Computed values

r2SCAN+U predicts that CsLiCeBr<sub>5</sub> (C2/c, #15) has a cell volume per atom of 40 Å3/atom.

r2SCAN+rVV10 gives Na<sub>3</sub>HgAs (P2<sub>1</sub>/m, #11) a cell volume per atom of 26 Å3/atom.